Simulation summary

r²SCAN gives Mg substituting for Ni at the (110) twin boundary in MnP-type NiSi (substituting on the most compressed Ni site, one solute atom per 0.68 nm²) (remark: not checked against measurements) a segregation energy E_seg (zero: solute substituting in bulk NiSi, negative: bound) of 0.01 eV.